Within rVV10, Sn2O3 (R-3) (-1.2% biaxial strain in the (0001) plane) is found to have a lowest zone-center optical phonon frequency (negative if imaginary) of 109.6 1/cm.
Within PBEsol, Sc2AlGaN4 (C2/m) ((001) in-plane biaxial strain of +2.4%) is found to have a lowest zone-center optical phonon frequency (negative if imaginary) of 99.59 1/cm, a mean high-frequency relative permittivity of 8.550 and a zero-frequency electronic refractive index (directional average) of 2.924.
Within PBEsol, CdZn3S3Te (P3m1) is found to have a lowest zone-center optical phonon frequency (negative if imaginary) of 37.30 1/cm.
SrPdSb (P-6m2) (+2% uniaxial strain along [1-100]) was studied in r2SCAN, where its lowest zone-center optical phonon frequency (negative if imaginary) equals 89.93 1/cm.
Within r2SCAN+D3(BJ), Te4As3PI4 (P3m1) (uniaxial strain ∥ [1-100]: +2.4%) is found to have a lowest zone-center optical phonon frequency (negative if imaginary) of 54.68 1/cm.
Within r2SCAN, KAlSe2 (C2) is found to have a lowest zone-center optical phonon frequency (negative if imaginary) of 28.53 1/cm, a mean high-frequency relative permittivity of 3.294 and a zero-frequency electronic refractive index (directional average) of 1.815.
Within PBEsol, CaYPt2 (P4/mmm) (+1.5% strain along the [001] axis, no transverse cell relaxation) is found to have a lowest zone-center optical phonon frequency (negative if imaginary) of 71.79 1/cm.
Mg2Cu3S4Te (R3m) was studied in r2SCAN, where its lowest zone-center optical phonon frequency (negative if imaginary) equals 17.57 1/cm.
Pd3Si2 (R-3m) ((0001) in-plane biaxial strain of +1.2%) was studied in MACE-MPA-0 (machine-learned potential), where its lowest zone-center optical phonon frequency (negative if imaginary) equals 55.65 1/cm.
Within r2SCAN, Zn4S2SeTe (I-42m) is found to have a lowest zone-center optical phonon frequency (negative if imaginary) of 76.02 1/cm, a lattice thermal conductivity at 300 K, averaged over x, y and z of 13.31 W/m-K, a κ_lat ⊥ c at 300 K of 13.86 W/m-K, a lattice thermal conductivity in the c direction at 300 K of 12.20 W/m-K and a Tr(κ_L)/3 at 300 K with zero isotopic mass variance of 13.89 W/m-K.
Within r2SCAN+D3(BJ), V3S2Se4 (P-3m1) is found to have a lowest zone-center optical phonon frequency (negative if imaginary) of 25.97 1/cm.
YScIn2N4 (P4mm) was studied in PBEsol, where its lowest zone-center optical phonon frequency (negative if imaginary) equals 86.54 1/cm.